Q: What does ωB97X-D3(BJ) give for the exit-channel complex of the gas-phase WBr₅ + AlCl₃ → WBr₄Cl + AlBrCl₂ ligand exchange (multiplicity: doublet)?
A: The W-Br distance (bond that the reaction breaks) is 2.67 Å, the W-Br Mayer bond order (bond that the reaction breaks) is 0.54, the Al-Cl distance (bond that the reaction breaks) is 3.79 Å, the Al-Cl Mayer bond order (bond that the reaction breaks) is 0.00, the W-Cl distance (bond that the reaction forms) is 2.25 Å and the W-Cl Mayer bond order (bond that the reaction forms) is 1.28.